melt-quenched amorphous InGaZnO4 (quench rate 3 K/ps), O atom (bonded to 1 In and 4 Zn at 1.96 to 2.40 Å), melt-quench model no. 5, without defects
functional: HSE06 on r2SCAN geometries
remark: such values missed their lab check; a learned potential made the glass
nuclear quadrupole coupling constant C_Q of ¹⁷O: -2.19 MHz

amorphous indium gallium zinc oxide with an atomic ratio of In:Ga:Zn = 4:2:3, O atom (bonded to 3 In and 1 Ga; 3.06 Å from the defect) at interstitial H (charge -1; as a hydroxyl; nearest metals Ga at 2.4 Å, Zn at 2.5 Å, Ga at 2.8 Å, Ga at 2.9 Å and In at 3.0 Å)
functional: HSE06 on r2SCAN geometries
remark: such values missed their lab check; a learned potential made the glass; it may ionize in a larger cell; metals trap two of the electrons, and in HSE06 such forms are almost never as stable as charge +1; includes a lasting rearrangement of the glass
nuclear quadrupole coupling constant C_Q of ¹⁷O: -2.33 MHz

amorphous oxide of In and Ga in the atomic ratio 3:1, O atom (bonded to 4 In; 3.35 Å from the defect) at an O vacancy (charge +2; the missing O was bonded to 4 In and 1 Ga; nearest metals Ga at 2.2 Å, In at 2.2 Å, In at 2.4 Å, In at 2.5 Å and In at 2.6 Å)
functional: LAK on r2SCAN geometries
remark: such values missed their lab check; a learned potential made the glass; includes a lasting rearrangement of the glass
nuclear quadrupole coupling constant C_Q of ¹⁷O: -1.75 MHz

amorphous oxide of Ga and Zn in the atomic ratio 1:1, O atom (bonded to 2 Ga and 2 Zn at 1.82 to 2.39 Å), melt-quench model no. 1, without defects
functional: r²SCAN
remark: such values missed their lab check; a learned potential made the glass
nuclear quadrupole coupling constant C_Q of ¹⁷O: -4.27 MHz
asymmetry parameter η of the electric field gradient tensor: 0.86

amorphous In-Ga-Zn oxide (In:Ga:Zn = 1:2:1), O atom (bonded to 3 Ga at 1.86 to 1.89 Å), defect-free, quenched sample 4
functional: LAK on r2SCAN geometries
remark: such values missed their lab check; a learned potential made the glass
nuclear quadrupole coupling constant C_Q of ¹⁷O: 5.72 MHz

amorphous indium gallium zinc oxide with an atomic ratio of In:Ga:Zn = 3:1:2, O atom (bonded to 2 In and 1 Ga; 3.99 Å from the defect) at interstitial H (charge +1; as a hydroxyl; nearest metals Zn at 2.3 Å, Ga at 2.4 Å, Zn at 2.7 Å, In at 2.8 Å and Ga at 2.9 Å)
functional: r²SCAN
remark: such values missed their lab check; a learned potential made the glass
nuclear quadrupole coupling constant C_Q of ¹⁷O: 5.41 MHz
asymmetry parameter η of the electric field gradient tensor: 0.35